Computed values

* Co2NiS4 (space group I41/amd), Ge substitutional on Co, 1 in 8: PBEsol density of states N(E) averaged over approximately EF ± 0.4 eV 0.553 states/eV per atom
* Mo2Ta2AsP3 (space group Cm): r²SCAN density of states N(E) averaged over approximately EF ± 0.4 eV 0.329 states/eV per atom
* PdNb2O3S3 (space group Cm), neutral O interstitial, 27-atom cell: LDA density of states N(E) averaged over approximately EF ± 0.4 eV 0.129 states/eV per atom
* rock-salt ZrN, neutral B interstitial, 32-atom cell: PBEsol density of states N(E) averaged over approximately EF ± 0.4 eV 0.286 states/eV per atom
* Pt3NiSi4 (space group Pm), neutral Ni interstitial, 32-atom cell: PBEsol density of states N(E) averaged over approximately EF ± 0.4 eV 0.268 states/eV per atom
* PdFe (space group R-3m), Ru substitutional on Fe, 1 in 16: PBE density of states N(E) averaged over approximately EF ± 0.4 eV 1.005 states/eV per atom, electron spin polarization in an energy window around EF -54.20 %, max. atomic spin moment ms 3.007 Bohr magnetons
* IrMo3O8 (space group P2/m): PBEsol (remark: doubtful: two programs disagree under PBEsol) density of states N(E) averaged over approximately EF ± 0.4 eV 0.496 states/eV per atom, electron spin polarization in an energy window around EF 49.74 %, max. atomic spin moment ms 1.667 Bohr magnetons
* Si8C7Ge (space group Pm), N substitutional on C (site 1 of 7), 7.14% N: PBE (remark: doubtful: the cells may differ in a second way, such as a distortion that only some of them made, so their differences needn't come from the stated change) density of states N(E) averaged over approximately EF ± 0.4 eV 0.121 states/eV per atom
* NiCo2Si6 (space group I4/mmm), neutral native Si interstitial, 45-atom cell: r²SCAN density of states N(E) averaged over approximately EF ± 0.4 eV 0.177 states/eV per atom
* C3Si7 (space group Imm2): r²SCAN density of states N(E) averaged over approximately EF ± 0.4 eV 0.173 states/eV per atom, highest phonon frequency at q = 0 for the cell used in the calculation 833.1 cm⁻¹
* Nb2TiZrHf2N6 (space group C2): SCAN density of states N(E) averaged over approximately EF ± 0.4 eV 0.341 states/eV per atom
* TiO (space group P-62m), Pb substituting for Ti (6-fold site), 5.56% Pb: r2SCAN+SOC density of states N(E) averaged over approximately EF ± 0.4 eV 0.182 states/eV per atom
* Mo2W (space group C2/m), Pb substitutional on Mo (next to 4 Mo and 4 W), 25% Pb: PBE+rVV10L density of states N(E) averaged over approximately EF ± 0.4 eV 0.629 states/eV per atom
* Si4Ge3C (space group P-43m): r²SCAN density of states N(E) averaged over approximately EF ± 0.4 eV 0.055 states/eV per atom, ΔH_mix relative to SiGe (F-43m) and SiC (F-43m) 283.9 meV per atom
* AgMg (space group R-3m): PBE density of states N(E) averaged over approximately EF ± 0.4 eV 0.318 states/eV per atom
* TiPtSi2 (space group Pmn21): LDA density of states N(E) averaged over approximately EF ± 0.4 eV 0.432 states/eV per atom
* filled skutterudite Fe4LaP12: revPBE (remark: doubtful) density of states N(E) averaged over approximately EF ± 0.4 eV 0.303 states/eV per atom
* SnGe9 (space group Cm), Ga substitutional on Ge (site 5 of 9), 1 in 27: PBE (remark: doubtful) density of states N(E) averaged over approximately EF ± 0.4 eV 0.116 states/eV per atom
* RuHfSr2O6 (space group C2/m): r²SCAN density of states N(E) averaged over approximately EF ± 0.4 eV 0.249 states/eV per atom, electron spin polarization in an energy window around EF -99.42 %, max. atomic spin moment ms 1.145 Bohr magnetons
* AlMoNbC (space group P-6m2), neutral native C interstitial, 32-atom cell: RPBE density of states N(E) averaged over approximately EF ± 0.4 eV 0.470 states/eV per atom
* ThCr2Si2-type BaRu2As2 (space group I4/mmm): LDA density of states N(E) averaged over approximately EF ± 0.4 eV 0.414 states/eV per atom
* fluorite-type PtAl2 (space group Fm-3m), Pb substituting for Al, 1 in 16: PBEsol density of states N(E) averaged over approximately EF ± 0.4 eV 0.387 states/eV per atom
* Ir7Sc4Si6 (space group Im-3m): LAK density of states N(E) averaged over approximately EF ± 0.4 eV 0.388 states/eV per atom
* TaSiAs (space group P4/nmm), Nb substitutional on Ta, 1 in 8: PBEsol density of states N(E) averaged over approximately EF ± 0.4 eV 0.241 states/eV per atom